[ωB97M-V/C-PCM//B3LYP-D4] H2SO4-aided reaction of Si(NHSiH3)2F-NHSiH3 (SiN cluster model) with liquid water to break the Si-N bond, associative mechanism, not the lowest pathway located, 3 additional explicit waters, preformed etchant complex at 1 mol/L (remark: this method missed its lab check; rough, as a constrained structure stands in for a saddle; ωB97M-V's Si-N barriers are far below those from measured etch rates): Gibbs energy barrier at 25 °C (largest rise from the reactants or any minimum reached first) = 85.9 kJ/mol
[DLPNO-CCSD(T)/CBS//B3LYP-D4 plus ωB97M-V/SMD solvation] oxidative attack of aqueous HO2⁻ on the Si–Ge bond of the SiH2F–GeH3 cluster model of SiGe, 3 additional explicit water molecules, 1 M etchant, stepwise oxidation, alternative to the lowest pathway found (remark: this method missed its lab check; rough, as a constrained structure stands in for a saddle; ωB97M-V's barriers for Ge and SiGe are far above those from measured etch rates): Gibbs energy barrier at 25 °C (largest rise from the reactants or any minimum reached first) = 44.4 kJ/mol
[r2SCAN-D4/SMD//B3LYP-D4] reaction in which the HF2⁻ anion, accompanied by the NH4⁺ cation, splits the Si–O bond of Si(OSiH3)2(CH3)–OSiH3 (a cluster model of a low-permittivity organosilicate) in water, associative mechanism, 3 additional explicit waters, preformed etchant complex at 1 mol/L (remark: this method missed its lab check): Gibbs energy barrier at 25 °C (largest rise from the reactants or any minimum reached first) = 63.9 kJ/mol, log10 of the Eyring rate per bond in s⁻¹ (25 °C, 1 mol/L of preassociated etchant) = 1.6
[r2SCAN-D4/SMD//B3LYP-D4] H2O2-mediated Si–O bond scission in the SiO2 model cluster Si(OH)3-OSiH3 in water without cleavage of the etchant's O–O bond, 3 extra explicit H2O, [etchant] = 1 M, associative pathway (remark: this method missed its lab check): Gibbs energy barrier at 25 °C (largest rise from the reactants or any minimum reached first) = 85.5 kJ/mol, log10 of the Eyring rate per bond in s⁻¹ (25 °C, 1 mol/L of etchant) = -2.2
[LC-ωPBE-D3(BJ)/SMD//B3LYP-D4] Ga–O bond rupture by aqueous HF attack on gallium silicate modeled as the [Ga(OH)3–OSi(OH)3]⁻ cluster, 1 M etchant, 3 more waters treated explicitly, bond from the metal to the incoming group forms first (remark: this method missed its lab check; the metal has fewer neighbors than in many solids, so may react far more easily than its film; the metal may hold too few waters; ωB97M-V's barriers on metals are below measured ones; forms with a further bridge, which can be much lower, were left out): Gibbs energy barrier at 25 °C (largest rise from the reactants or any minimum reached first) = 57.0 kJ/mol, log10 of the Eyring rate per bond in s⁻¹ (25 °C, 1 mol/L of etchant) = 2.8
[LC-ωPBE-D3(BJ)/SMD//B3LYP-D4] cleavage of the Si–O bond by aqueous H2PO4⁻ in the SiF3-OSi(OH)3 cluster model of SiO2, 3 extra explicit H2O, [etchant] = 1 M, associative pathway (remark: this method missed its lab check): Gibbs energy barrier at 25 °C (largest rise from the reactants or any minimum reached first) = 36.9 kJ/mol, log10 of the Eyring rate per bond in s⁻¹ (25 °C, 1 mol/L of etchant) = 6.3
[ωB97M-V/C-PCM//B3LYP-D4] aqueous cleavage of the Si-O bond of Si(OH)2-O in the ring Si(OH)2O(Si(OH)2O) (a cluster model of strained SiO2) by acid hydrolysis with H3O⁺, 3 extra explicit H2O, [etchant] = 1 M, associative pathway (remark: this method missed its lab check; the vibrations don't confirm a saddle; probably too high, as the hydronium must stay beside the bond): Gibbs energy barrier at 25 °C (largest rise from the reactants or any minimum reached first) = 54.0 kJ/mol, log10 of the Eyring rate per bond in s⁻¹ (25 °C, 1 mol/L of etchant) = 3.3
[r2SCAN-D4/SMD//B3LYP-D4] aqueous oxidation of the Si-P bond of SiH2(OH)-PH2 (a cluster model of phosphorus-doped silicon) by HO2⁻, 3 extra explicit H2O, [etchant] = 1 M, multistep oxidation pathway (remark: this method missed its lab check): Gibbs energy barrier at 25 °C (largest rise from the reactants or any minimum reached first) = 36.8 kJ/mol, log10 of the Eyring rate per bond in s⁻¹ (25 °C, 1 mol/L of etchant) = 6.3